Compound, Space group, Case, Theory, Remark, Phonon-scattering resonance frequency f_res [THz]
3C-SiC, F-43m, "interstitial Cu, charge +1", PBEsol (partly with r²SCAN force constants) + T-matrix, not checked against measurements; the defect's scattering is probably a little low; a weak resonance can come from the cell's size, 4.7
cubic C, Fd-3m, "Ga(C), net charge -1 e", HSE06 (partly with r²SCAN force constants) + T-matrix, not checked against measurements, 8.4